We ran r2SCAN on Cd migration by the vacancy mechanism in IrAl [Pm-3m] (on Al's site, paired with a vacancy of Al) (remark: not checked against measurements; the ideal crystal is unstable in this method) and found that its solute-vacancy binding energy (positive if they attract) is -0.14 eV.
We ran r2SCAN on Ti diffusion by exchange with a vacancy in hexagonal HfB2 [P6/mmm] (substitutional on the Hf site, paired with V_Hf) (remark: not checked against measurements; may not be converged with the cell's size) and found that its solute-vacancy binding energy (positive if they attract) is 0.00 eV.